Simulation summary

LaNi2GeN (Cmcm) by DFT (r2SCAN) → ε′(633 nm) -3.6, imaginary relative permittivity (2nk) at 633 nm 14
ZnIn5 (P-6m2) by DFT (r2SCAN) → ε′(633 nm) -45, imaginary relative permittivity (2nk) at 633 nm 12